Computed values

The (101) surface of NbRh (P4/mmm) (4.6 Å film) was studied in TM (remark: doubtful: it includes the strain energy of another functional's geometry), where its specific surface energy equals 2.56 J m⁻². Within GAM, ordered Hg0.5Zn0.5S(010) surface (Cm) (9.8 Å slab) (remark: doubtful: it includes the strain energy of another functional's geometry) is found to have a specific surface energy of 0.27 J m⁻². Within WC, AlFe4VSi2(11-20) surface (R-3m) (7.8 Å slab) (remark: doubtful: it includes the strain energy of another functional's geometry) is found to have a specific surface energy of 2.90 J m⁻². Within LDA (VWN), Cu4Pd5W(101) surface (P4/mmm) (11.0 Å slab) (remark: doubtful: it includes the strain energy of another functional's geometry) is found to have a specific surface energy of 2.34 J m⁻². The (10-10) surface of LiSnS2 (R-3m) (4.3 Å film) was studied in DFT (PBEsol) (remark: doubtful: a label or description may not fit the structure that was computed), where its specific surface energy equals 0.35 J m⁻². Within PET-MAD-S 1.6 (machine-learned potential), NbSiSb(101) surface (P4/nmm) (6.6 Å slab) is found to have a specific surface energy of 1.67 J m⁻². Within BEEF-vdW, Mo5Nb(010) surface (C2/m) (6.7 Å slab) (remark: doubtful: it includes the strain energy of another functional's geometry) is found to have a specific surface energy of 2.95 J m⁻². AgPt2Mo(110) surface (P4/mmm) (7.9 Å slab) was studied in r2SCAN meta-GGA, where its specific surface energy equals 2.17 J m⁻². Within DFT (PBEsol), the (001) surface of TiPdSi (Pnma) (14.7 Å film) is found to have a specific surface energy of 2.51 J m⁻². Within r2SCAN meta-GGA, the (010) surface of Au4CuGa (Cmmm) (10.9 Å film) is found to have a specific surface energy of 0.87 J m⁻². Within MACE-MPA-0 (machine-learned potential), Al3ZnSc3Si2(10-10) surface (P-62m) (17.4 Å slab) is found to have a specific surface energy of 1.40 J m⁻². AuCaAs(11-20) surface (P6_3mc) (11.0 Å slab) was studied in DFT-LDA (remark: doubtful: it includes the strain energy of another functional's geometry), where its specific surface energy equals 0.93 J m⁻². Within r2SCAN meta-GGA, RhRu4Sc5(110) surface (P4/mmm) (9.0 Å slab) is found to have a specific surface energy of 2.02 J m⁻². Ag2Au5(001) surface (C2/c) (11.2 Å slab) was studied in r2SCAN meta-GGA, where its specific surface energy equals 1.07 J m⁻². Bi2Sn4P(10-11) surface (R-3m) (7.4 Å slab) was studied in TM (remark: doubtful: it includes the strain energy of another functional's geometry), where its specific surface energy equals 0.39 J m⁻². The (010) surface of K2PdS2 (Cmc21) (11.5 Å film) was studied in PET-MAD-S 1.6 (machine-learned potential), where its specific surface energy equals 0.62 J m⁻².